When ordered W₀.₅Mo₀.₅N in P3̄m1, #164 (+2.4% biaxial strain in the (0001) plane, other dimensions held) is calculated with GGA-PBE, the density of electronic states g(E) within roughly 0.2 eV on either side of the Fermi level is 0.470 states/eV per atom, the average vF is 6.821 10⁵ m/s, the strain energy per atom is 26.96 meV atom⁻¹ and the mean in-plane stress (negative in compression) is 17.00 GPa.